Crystal & System & Method & Remark & Result \\
\hline
H-covered Si(100)-(2×1) at 1 ML (one H per dimer atom) & reaction Si-H* + VO(OiPr)3 → Si-VO(OiPr)2* + iPrOH (ligand exchange on a hydrogen-ended surface), surface cell area 1.18 nm² & r2SCAN+rVV10 & not checked against measurements; crowded by its periodic images & activation energy from the adsorbed state 1.53 eV; E_TS relative to separated reactants 0.87 eV; reverse reaction barrier relative to the adsorbed product state 0.54 eV; overall activation energy, largest rise from any state to a later one, with desorption included 1.53 eV \\
Cl/NH-terminated β-Si3N4(0001) (6.0 Cl/nm², 6.0 NH/nm²) & etch step (*N)SiCl3 + Cl2(g) → *NCl + SiCl4(g) (Cl2 breaking the last Si-N back bond; once the site has reacted with 2 HCl), 1.50 nm² supercell & RPBE//r2SCAN+rVV10 & r2SCAN+rVV10 missed its lab check on barriers; a lower path may exist; includes the strain of a crowded layer & activation energy from the adsorbed state 2.21 eV; TS energy relative to isolated reactants 2.32 eV; activation energy of the reverse reaction starting from the adsorbed products 3.48 eV; overall activation energy (maximum energy rise from any state to any later state, desorption included) 2.32 eV \\
low quartz SiO2(10-10) with 7.6 vicinal silanols per square nanometre & etch step (*O)SiF3 + HF(g) + H2O(g) → *OH + H2O(g) + SiF4(g) (HF breaking the last Si-O back bond, with H2O as the proton's relay; once the site has reacted with 2 HF), 1.31 nm² supercell & HSE06-D3(BJ)//r2SCAN+rVV10 with a ωB97M-V cluster correction & r2SCAN+rVV10 missed its lab check on barriers; a higher saddle may lie on the way; a lower path may exist; the saddle covers only a later part of the step & activation energy from the adsorbed state 1.38 eV; TS energy relative to isolated reactants 0.18 eV \\
hydroxylated α-Al2O3(0001) surface with 15.3 nm⁻² of bridging OH & reaction O-H* + Mg(EtCp)2 → O-Mg(EtCp)* + EtCpH (first ligand exchange), 1.37 nm² surface cell & r2SCAN+rVV10 & this method missed its lab check on barriers & activation energy from the adsorbed state 0.94 eV; TS energy relative to isolated reactants -0.62 eV; reverse barrier height measured from the adsorbed product state 1.35 eV; overall activation energy (maximum energy increase from any state to any later state, including desorption) 0.94 eV \\
otherwise clean silicon(111)-2×2 with adatoms & reaction F* + H* → HF(g) (recombinative desorption) at an adatom and the nearest rest atom (Ge-F and Ge-H), surface cell area 1.54 nm² & r2SCAN+rVV10 & this method missed its lab check on barriers & activation barrier 1.76 eV; reverse reaction barrier relative to the adsorbed product state 0.39 eV \\
H-covered Ge(001)-2×1 & reaction GeCl2(g) + H* → GeHCl2* (insertion in a surface bond) at a surface Ge atom, 2.56 nm² cell & rev-vdW-DF2//r2SCAN+rVV10 & not checked against measurements & activation energy from the adsorbed state 1.17 eV; E_TS relative to separated reactants 0.54 eV; activation energy of the reverse reaction 1.37 eV; max(E_j − E_i) over all states i and later states j of the reaction path 1.17 eV \\